Calculations on a (110) slab of LaScAl$_2$ in P4/mmm (10.0 Å film) with HSE06 (remark: doubtful: it includes the strain energy of another functional's geometry) yield a surface energy of 1.0 J/m². With r2SCAN, we obtain for a (11$\bar{2}$0) slab of NiCuF$_6$ in R$\bar{3}$ (9.7 Å film) (remark: doubtful) a surface energy of 0.8 J/m². With MS1, we obtain for the (100) surface of CdHg2S3 in Cmc21 (6.2 Å film) (remark: doubtful: it includes the strain energy of another functional's geometry) a surface energy of 0.1 J/m². With PBEsol+D3, we obtain for a (11$\bar{2}$0) slab of In$_4$NP$_3$ in P3m1 (10.0 Å film) (remark: doubtful: it includes the strain energy of another functional's geometry) a surface energy of 0.7 J/m². With SevenNet-0 (machine-learned potential), we obtain for a (001) slab of BiGaO$_3$ in P2$_1$/c (11.3 Å film) a surface energy of 0.3 J/m². With LDA (VWN), we obtain for the (101) surface of LaSc2In3 in P4/mmm (10.3 Å film) (remark: doubtful: it includes the strain energy of another functional's geometry) a surface energy of 1.3 J/m². With PET-OMAD-S (machine-learned potential), we obtain for a (100) slab of NbWMo$_2$ in Immm (11.1 Å film) a surface energy of 3.6 J/m². With r2SCAN+SOC, we obtain for a (010) slab of Sc$_6$Ir$_5$Pt in Cmmm (13.3 Å film) a surface energy of 2.1 J/m². Calculations on a (0001) slab of Pt$_6$Ga$_8$Si in R$\bar{3}$ (10.5 Å film) with PBEsol yield a surface energy of 1.2 J/m². With r2SCAN+SOC, we obtain for the (001) surface of Ag8Sn in I4/mmm (4.1 Å film) (remark: doubtful: it includes the strain energy of another functional's geometry) a surface energy of 0.9 J/m². Calculations on a (010) slab of PbGe$_2$F$_6$ in C2/m (13.9 Å film) with r2SCAN yield a surface energy of 0.1 J/m². Calculations on the (100) surface of Cd3Zn2Te5 in I-4m2 (8.9 Å film) with r2SCAN+D3(BJ)-ATM (remark: doubtful: it includes the strain energy of another functional's geometry) yield a surface energy of 0.4 J/m².